Simulation summary

crystal, case, functional, remark, result
atomic Cl adsorbed on Si-terminated MnP-type RhSi(011) (axes b < a < c) precovered with 8.8 Cl per nm², supercell area of 1.58 nm², rev-vdW-DF2, this method missed its lab check on clean surfaces, "adsorption energy E_ads (negative = bound) -2.74 eV; E_ads − E_ads(clean surface), positive if weaker 0.89 eV"
AlI3_ad on the NiAl(110) facet terminated by both Al and Ni and already bearing CH2CHCH2 at a surface density of 3.2 nm⁻², supercell area of 0.94 nm², RPBE//rev-vdW-DF2, "the same calculation in rev-vdW-DF2 missed its lab check on clean surfaces; the layer rearranges into a higher form than its reference, and a lower one may exist", adsorption energy E_ads (negative = bound) 0.32 eV
RuCl2(CO)3 on Al-terminated RuAl(100) with 3.7 preadsorbed C2H5 per nm², supercell area of 1.07 nm², r2SCAN+rVV10//rev-vdW-DF2, "the same calculation in rev-vdW-DF2 missed its lab check on clean surfaces; the layer rearranges into a higher form than its reference, and a lower one may exist", adsorption energy E_ads (negative = bound) -3.71 eV
Al(CH3)3 on CH3-precovered Mo(321) (7.2 CH3/nm²), supercell area of 1.11 nm², optB88-vdW//rev-vdW-DF2, the same calculation in rev-vdW-DF2 missed its lab check on clean surfaces; it may split as it lands; the search may have missed a lower arrangement of the layer, adsorption energy E_ads (negative = bound) -0.76 eV
ZrCl4 on a fluorinated bixbyite In2O3(111) slab with 10.1 surface F per nm², "intact molecule, surface coverage 0.56 nm^-2", ωB97M-V//r2SCAN+rVV10, not checked against measurements; one of several forms of this termination; a bond of the surface opens, adsorption energy (negative if bound) -2.63 eV
isopropanol adsorbed on clean Pt(111), "intact molecule, surface coverage 0.94 nm^-2", rev-vdW-DF2, the same calculation in r2SCAN+rVV10 missed its lab check, adsorption energy (negative if bound) -0.73 eV
Ir(acac)3 adsorbed on Ir(211) precovered with 5.5 H per nm², "1.82 nm² cell, acac: acetylacetonate", rev-vdW-DF2, this method missed its lab check on clean surfaces, "adsorption energy E_ads (negative = bound) -1.95 eV; E_ads − E_ads(clean surface), positive if weaker 1.28 eV"
adsorbed HCOOH on clean GaAs(110), "intact molecule, surface coverage 0.74 nm^-2", rev-vdW-DF2//r2SCAN+rVV10, the same calculation in r2SCAN+rVV10 missed its lab check, adsorption energy (negative if bound) -0.70 eV
"acetylacetone (enol) adsorbed on fluorinated anatase TiO2(001), with 4.7 terminal F per nm²", "coverage 0.78 per nm², intact", RPBE-D3//r2SCAN+rVV10, not checked against measurements; the real surface's reconstruction is left out, adsorption energy (negative if bound) -0.82 eV
AlH2Cl on Al/Cu-terminated θ-CuAl2(101), -, r2SCAN+rVV10//rev-vdW-DF2, the same calculation in rev-vdW-DF2 missed its lab check, "adsorption energy E_ads (negative = bound) -1.73 eV; ΔEf (vs. Al(s), HCl(g), H2(g)) -1.83 eV"
Zn adatom on Ru(0001) precovered with 15.7 Zn atoms per nm², supercell area of 1.02 nm², r2SCAN+rVV10//rev-vdW-DF2, the same calculation in rev-vdW-DF2 missed its lab check on clean surfaces, "adsorption energy E_ads (negative = bound) -0.95 eV; E_ads − E_ads(clean surface), positive if weaker 1.12 eV"
"SiMe3Cl adsorbed on hydroxylated MgO(111), with 13.1 bridging OH per nm²", "intact molecule, surface coverage 1.09 nm^-2", r2SCAN+rVV10, not checked against measurements, adsorption energy (negative if bound) -0.48 eV
"(1,3-cyclohexadiene)(methylcyclopentadienyl)iridium adsorbed on bare Cu(111)", "coverage 0.67 per nm², intact", r2SCAN+rVV10, "this method missed its lab check; partly dissociated, with a bond stretched by over 18%", adsorption energy (negative if bound) -1.25 eV
CH3N(CH3)CH2C(CH3)O adsorbed on Al-terminated Ni2Al3(10-11), -, optB88-vdW//rev-vdW-DF2, the same calculation in rev-vdW-DF2 missed its lab check, "adsorption energy E_ads (negative = bound) -3.31 eV; formation energy ΔEf with respect to gaseous CH4, H2O, NH3 and H2 2.03 eV"
CH4 adsorbed on the graphite(0001) surface, "intact molecule, surface coverage 0.77 nm^-2", r2SCAN+rVV10, -, adsorption energy (negative if bound) -0.15 eV
adsorbed TaF5 on Si-terminated TaSi2(10-12) carrying 13.8 pre-adsorbed H per nm², supercell area of 1.53 nm², rev-vdW-DF2, this method missed its lab check on clean surfaces, adsorption energy E_ads (negative = bound) -0.58 eV
"HCOOH on an unpassivated Si0.5Ge0.5(100) film surface, buckled dimers, primitive (2×2) reconstruction", "intact molecule, surface coverage 0.82 nm^-2", RPBE-D3//r2SCAN+rVV10, the same calculation in r2SCAN+rVV10 missed its lab check; one random arrangement of the alloy, adsorption energy (negative if bound) -0.76 eV
C2H4 on the Ti-ended clean TiN(111) slab, "intact molecule, surface coverage 1.08 nm^-2", rev-vdW-DF2, "the same calculation in r2SCAN+rVV10 missed its lab check; may include a change of the slab's magnetic state; at best metastable, as a reacted form is lower in r2SCAN+rVV10", adsorption energy (negative if bound) -2.65 eV
"SiH3CH3 adsorbed on a PtSi(011) slab (axes b < a < c), Si-terminated and precovered with 17.7 Pt per nm²", supercell area of 1.58 nm², RPBE//rev-vdW-DF2, the same calculation in rev-vdW-DF2 missed its lab check on clean surfaces; an adsorbed state may be short-lived; it may split as it lands, "adsorption energy E_ads (negative = bound) 0.21 eV; E_ads − E_ads(clean surface), positive if weaker 0.05 eV"
"H2O adsorbate on RuSi(110) in the CsCl structure, terminated by both Ru and Si, carrying 14.4 preadsorbed Si per nm²", supercell area of 0.97 nm², rev-vdW-DF2, this method missed its lab check on clean surfaces, adsorption energy E_ads (negative = bound) -0.20 eV
SiH3N(CH3)2 coadsorbed with a pre-existing acetylacetonate adlayer (2.6 acac per nm²) on a Co/Si-terminated CoSi(100) slab, "1.56 nm² cell, acac: acetylacetonate", optB88-vdW//rev-vdW-DF2, the same calculation in rev-vdW-DF2 missed its lab check on clean surfaces; it may split as it lands, adsorption energy E_ads (negative = bound) -0.55 eV
SiF3I/Mo5Si3(110) (Si-terminated), -, r2SCAN+rVV10//rev-vdW-DF2, the same calculation in rev-vdW-DF2 missed its lab check, "adsorption energy E_ads (negative = bound) -0.42 eV; formation energy ΔEf with respect to gaseous HF, SiH4, HI and H2 -5.15 eV"
Cl adatom on Al-terminated Al3Ti(110) at an Cl precoverage of 11.4 nm⁻², supercell area of 1.4 nm², rev-vdW-DF2, this method missed its lab check on clean surfaces; the surface itself rearranges; the layer rearranges into a lower form than its reference; an adsorbed state may be short-lived; may include a further rebuilding of the surface, "adsorption energy E_ads (negative = bound) -2.99 eV; E_ads − E_ads(clean surface), positive if weaker 0.71 eV"
CF4 on clean Al(111), "intact molecule, surface coverage 0.91 nm^-2", rev-vdW-DF2, the same calculation in r2SCAN+rVV10 missed its lab check, adsorption energy (negative if bound) -0.13 eV